First-principles data

According to r²SCAN, Pb2SSe2Sn [P-3m1, No. 164] (remark: doubtful: the gap is so narrow that the bands may be inverted) has a me* of 0.12 mₑ.
At the r²SCAN level, AuGaS2 [R-3m, No. 166] shows a me* of 0.27 mₑ.
According to LAK, Hf4PdPtNi2Si4 [Pm] has a me* of 0.90 mₑ.
At the revTPSS level, rutile O2Sn shows a me* of 0.19 mₑ. In experiments on it, the electron mass is 0.3 m_e (density-of-states).
At the PBEsol level, K2Sr2STe2 [Immm] shows a me* of 0.25 mₑ.
According to LDA, a nanosheet of MoTe2 [P-6m2, No. 187] (1-layer slab) has a me* of 0.53 mₑ.
According to HSE06, HgSrO2 [R-3m] has a me* of 0.58 mₑ.
At the rev-vdW-DF2 level, Hf2PtS2Se4 [Cm, No. 8] (remark: doubtful) shows a me* of 0.96 mₑ.
At the PBEsol level, AsBeLi [P6_3mc, No. 186] shows a me* of 0.42 mₑ.
At the PBEsol level, YSc2InN4 [Imma] shows a me* of 0.26 mₑ.
According to AK13, ordered Li2SiTe0.5Se2S0.5 [Cm, No. 8] (remark: doubtful) has a me* of 0.88 mₑ.
At the LDA level, BiSSbTe2 [Cm, No. 8] shows a me* of 0.22 mₑ.
According to HSE06, ZnCdSn2Sb4 [I-4] has a me* of 0.02 mₑ.
According to TASK, ordered Cs0.25K0.25Na0.5MgBi [I4mm, No. 107] has a me* of 0.19 mₑ.
At the rSCAN level, Br3ClCs2I2Sn [Fmm2, No. 42] shows a me* of 0.43 mₑ.
At the MN12-L level, KCuH2 [I-42d] (remark: doubtful) shows a me* of 0.45 mₑ.